Calculated properties

P6̄2m Pd₂Si(0001) contact on Pbam Ca₂SnO₄(010) by r²SCAN+rVV10 with HSE06 band edges (remark: this method failed a lab check: a barrier's change between two metals on one substrate) -> n-type Schottky barrier height 1.55 eV, p-type Schottky barrier height 2.93 eV
Ir(111) on AlF3(11−20) (rhombohedral trifluoride structure) by r²SCAN+rVV10 with HSE06 band edges -> n-type Schottky barrier height 2.35 eV
I4/mmm In(101) on R3m MoS2(0001) by r²SCAN+rVV10 with HSE06 band edges (remark: this method failed a lab check: a barrier's change between two metals on one substrate) -> n-type Schottky barrier height 0.364 eV, p-type Schottky barrier height 1.05 eV
P6₃/mmc Ti₃Al(101̄0) contact on Fm3̄m MgO(100) by r²SCAN+rVV10 with HSE06 band edges (remark: this method failed a lab check: a barrier's change between two metals on one substrate) -> n-type Schottky barrier height 2.06 eV, p-type Schottky barrier height 4.64 eV
Fm-3m Co2MnSi(111) on Fm-3m CdF2(111) by r²SCAN+rVV10 with HSE06 band edges (remark: this method failed a lab check: a barrier's change between two metals on one substrate) -> n-type Schottky barrier height 0.189 eV, p-type Schottky barrier height 5.04 eV
TiN(001) coating on rutile-type TiO₂(101) by r²SCAN+rVV10 with HSE06 band edges -> n-type Schottky barrier height 0.282 eV
P6₃/mcm Nb₅N₆(101̄2) contact on P3̄1m PbSb₂O₆(101̄1) by r²SCAN+rVV10 with HSE06 band edges (remark: this method failed a lab check: a barrier's change between two metals on one substrate) -> n-type Schottky barrier height 0.695 eV, p-type Schottky barrier height 2.52 eV
Pm3̄m PrMg(100) contact on Fm3̄m BaO(100) by r²SCAN+rVV10 with HSE06 band edges (remark: this method failed a lab check: a barrier's change between two metals on one substrate; 4f levels left out) -> n-type Schottky barrier height 0.0246 eV, p-type Schottky barrier height 3.20 eV